Calculated properties

Formula; Symmetry; Case; Method; Remark; Result
LuLaF6; P2/m, No. 10; -; SevenNet-l3i5 (machine-learned potential); -; enthalpy of formation -4.13 eV atom⁻¹
MgZnSc4Se8; F-43m; -1% biaxial strain in the (001) plane; PBEsol; -; "crystal density 4.526 g/cm3; nearest-neighbor distance averaged over all atoms 2.540 angstrom; shortest Zn–neighbor distance in the first coordination shell 2.461 angstrom; distance from zinc to the furthest atom in its first coordination sphere 2.461 angstrom; strain perpendicular to the (001) plane 1.275 %"
SnGeSeS3; P1, No. 1; -1.5% uniaxial strain parallel to [001]; PBE; doubtful; hole effective mass mh* harmonically averaged over directions 0.834 m_0
Fe6ZrSi6; P6/mmm, No. 191; -; PBE; not the ground state; volume per atom 12.4 A^3/atom
RuO4; C2/c, No. 15; under 4 GPa pressure; r²SCAN+D3(BJ); -; volume per atom 12.6 A^3/atom
AlIn2PAs2; Cm, No. 8; under 1.5 GPa pressure; GLLB-SC; -; theoretical VBM–CBM gap 1.83 eV
GaNiPtFe; F-43m, No. 216; -; PBE; -; "crystal density 11.69 g/cm3; nearest-neighbor distance averaged over all atoms 2.596 angstrom; lattice parameter a 5.996 angstrom; mean distance between the iron site and the 8 closest atoms 2.596 angstrom"
CaSnO2; -; sheet, +1.6% biaxial strain in its plane; HSE06@PBE; -; theoretical VBM–CBM gap 2.64 eV
Fe3Mn4LiO12; Im-3, No. 204; -; PBE+U; -; volume per atom 10.2 A^3/atom
ReMo2WSe8; Pmm2, No. 25; biaxial ε∥ = +2%, (010) plane; optB88-vdW; -; volume per atom 21.9 A^3/atom
AlY2BN4; Cm, No. 8; -; rev-vdW-DF2; doubtful: it includes the strain energy of another functional's geometry; enthalpy of formation -1.23 eV atom⁻¹
Sn2CGe; P63mc, No. 186; biaxial ε∥ = +1%, (0001) plane; LDA; -; "near-Fermi-level density of states (DOS, window half-width ≈ 0.2 eV) 0.134 states/eV per atom; total energy per atom referenced to zero strain 2.011 meV per atom; mean in-plane stress σ∥ (positive = tensile) 1.606 GPa"
Sn2GeSiO8; Cmm2, No. 35; -; B3LYP; -; theoretical minimum vertical band gap 3.622 eV
PtNiAsI; P3m1, No. 156; under 4 GPa pressure; PBE; -; "lattice parameter a 3.783 angstrom; c-axis lattice parameter 6.172 angstrom; crystal density 9.889 g/cm3; nearest-neighbor distance averaged over all atoms 2.555 angstrom; shortest I–neighbor distance in the first coordination shell 2.679 angstrom; distance from iodine to the furthest atom in its first coordination sphere 2.679 angstrom"
Pb2ZrTiO6; I4/m; +1.2% biaxial strain in the (001) plane; MACE-MPA-0 (machine-learned potential); -; volume per atom 13.7 A^3/atom
Mn2CoPd; P4/mmm; -1% uniaxial strain along [001]; SevenNet-l3i5 (machine-learned potential); -; volume per atom 13.5 A^3/atom
Na2PO8Cl; P3; -; PBEsol; -; enthalpy of formation -1.05 eV atom⁻¹
WMo3Te8; P-6m2; +3% uniaxial strain along [0001]; rev-vdW-DF2; -; "lattice parameter a 3.528 angstrom; c-axis lattice parameter 28.99 angstrom; crystal density 7.929 g/cm3; nearest-neighbor distance averaged over all atoms 2.734 angstrom; shortest Mo–neighbor distance in the first coordination shell 2.733 angstrom; distance from molybdenum to the furthest atom in its first coordination sphere 2.733 angstrom"
ordered Ga0.875Al0.125Sb; Pmm2, No. 25; biaxial ε∥ = -2.4%, (001) plane; PET-MAD-S 1.6 (machine-learned potential); -; "total energy per atom referenced to zero strain 8.159 meV per atom; mean in-plane stress σ∥ (positive = tensile) -1.957 GPa"
SrTiO3; P63/mmc; -; r²SCAN+D3(BJ); -; hole effective mass mh* harmonically averaged over directions 1.502 m_0
ordered Ga0.5Al0.5P; F-43m, No. 216; -; PET-OMAD-S (machine-learned potential); -; volume per atom 20.3 A^3/atom
ordered Ta0.5Nb0.5Al3; C2, No. 5; -; LDA; -; theoretical VBM–CBM gap 0.00 eV
In3Ag; P-6m2, No. 187; -; LDA; -; enthalpy of formation 0.02 eV atom⁻¹
MoSeTe; -; freestanding sheet; LDA; doubtful; ionization energy 5.08 eV